Simulation summary

| formula | case | theory | remark | reaction energy ΔE referenced to the isolated molecule and the bare glass, negative if favorable [eV] |
|---|---|---|---|---|
| As<sub>2</sub>Se<sub>3</sub> in the amorphous state | reaction As-As + HCl → As-Cl + H-As of one molecule with one As-As bond, representative site, As–As bond 2.52 Å, attacked As bound to 2 Se and 1 As, leaving As bound to 2 Se and 1 As at 93° and 106° to the bond | r²SCAN+rVV10 | this method missed its lab check on reaction energies; a learned potential made the glass | 0.13 |